Calculated properties

crystal & symmetry & method & result \\
\hline
Cr$_{4}$MgAgSe$_{8}$ & F$\bar{4}$3m, No. 216 & r2SCAN meta-GGA & silver electric field gradient (V$_{zz}$) 0.00 ×10²¹ V/m²; magnesium electric field gradient (V$_{zz}$) 0.00 ×10²¹ V/m²; chromium electric field gradient (V$_{zz}$) -0.82 ×10²¹ V/m²; EFG asymmetry parameter η at the Cr site 0.00; absolute value of eQV_zz/h at the chromium nucleus 2.99 MHz; highest ν$_{NQR}$(Cr) 1.50 MHz \\
Al$_{4}$FeY & Pmma, No. 51 & r2SCAN meta-GGA & g(E$_{F}$) 0.37 per eV per atom \\
InAu$_{3}$Pd$_{4}$ & I4/mmm, No. 139 & r2SCAN meta-GGA & volume-specific absorption cross-section σ$_{abs}$/V of a small sphere in H₂O (400–700 nm) 21 μm²/μm³; volume-specific absorption cross-section σ$_{abs}$/V of a small sphere in H₂O (700–1350 nm) 4.7 μm²/μm³ \\
Sc$_{4}$Y$_{2}$Se$_{9}$ & P$\bar{3}$c1, No. 165 & r2SCAN+rVV10 & distance between the nearest scandium and selenium atoms 2.68 Å; distance between the nearest yttrium and selenium atoms 2.80 Å \\
NbIrSe4 & Cm & r2SCAN+rVV10 & second-order elastic constant C$_{11}$ 40.2 GPa; second-order elastic constant C$_{12}$ 22.7 GPa; second-order elastic constant C$_{13}$ 28.6 GPa; second-order elastic constant C$_{22}$ 158 GPa; second-order elastic constant C$_{23}$ 38.8 GPa; second-order elastic constant C$_{33}$ 137 GPa \\
CaGeF6 & R-3 & r2SCAN meta-GGA & energy spacing of the two uppermost valence bands 0.00 eV \\
FeNa$_{3}$S$_{3}$ & P2$_{1}$/c, No. 14 & r2SCAN meta-GGA & iron electric field gradient (V$_{zz}$) 3.27 ×10²¹ V/m²; EFG asymmetry parameter η at the Fe site 0.32 \\
Au$_{2}$Te$_{3}$Se & P$\bar{1}$, No. 2 & r2SCAN+rVV10 & selenium electric field gradient (V$_{zz}$) 22.7 ×10²¹ V/m²; EFG asymmetry parameter η at the Se site 0.51 \\
MoW$_{5}$V$_{4}$ & C2/m, No. 12 & r2SCAN meta-GGA & molybdenum electric field gradient (V$_{zz}$) -2.43 ×10²¹ V/m²; EFG asymmetry parameter η at the Mo site 0.21; absolute value of eQV_zz/h at the molybdenum nucleus 1.29 MHz; highest ν$_{NQR}$(Mo) 0.384 MHz \\
PdCo$_{2}$Ti$_{2}$ & P4/mbm, No. 127 & r2SCAN meta-GGA & Ti 3d partial density of states at the Fermi level per eV per Ti atom 0.66; Co 3d partial density of states at the Fermi level per eV per Co atom 0.30; Pd 4d partial density of states at the Fermi level per eV per Pd atom 0.18 \\
Sr2Mg2Ag15 & R-3m & r2SCAN meta-GGA & reflectivity (450 nm) 83 %; reflectivity (550 nm) 87 %; reflectivity (633 nm) 89 %; reflectivity (650 nm) 89 % \\
PtPd$_{6}$Mg & Fm$\bar{3}$m, No. 225 & r2SCAN meta-GGA & DOS at E$_{F}$ with SOC 1.26 per eV per atom \\
Cs2ScPaTe4 & P2/m & r2SCAN+rVV10 & E$_{f}$ -1.31 eV per atom \\
PtPdRhSb & P4/nmm, No. 129 & r2SCAN meta-GGA & mean net atomic charge of Rh from Bader analysis -0.27 e; mean net atomic charge of Pd from Bader analysis -0.11 e; mean net atomic charge of Pt from Bader analysis -0.39 e; mean net atomic charge of Sb from Bader analysis 0.77 e \\
WMnCaSrO$_{6}$ & F$\bar{4}$3m, No. 216 & r2SCAN+U & separation of the two highest valence bands in the VBM spin channel 0.01 eV \\
RuKRbF$_{6}$ & P312, No. 149 & r2SCAN meta-GGA & absolute VBM↑–VBM↓ separation 0.72 eV \\